Computed values

According to HSE06 hybrid DFT, carbon on the oxygen site (site 1 of 4) in Mg2SiO4 (Cmc21, no. 36) (site fraction 1/24) has a unit cell dimension a of 2.773 angstrom, a lattice parameter b of 9.438 angstrom, a c of 9.399 angstrom, a ⟨dNN⟩ (dopant site, 4-fold coordination) of 2.023 angstrom and a ΔV_atom/V_atom of 1.650 %.

At the r2SCAN meta-GGA level, MgLa2Rh3Ge4 (P-4m2, no. 115) shows a unit cell dimension a of 4.318 angstrom and a c of 10.43 angstrom.